| Formula | Space group | Functional | Cell volume per atom [Å³ per atom] |
|---|---|---|---|
| cubic ordered V6WSi0.5Ge0.5 | Fm-3 | DFT (r2SCAN) | 14 |
| triclinic C5H9NSe3S | P1 | HSE06+D3 | 14 |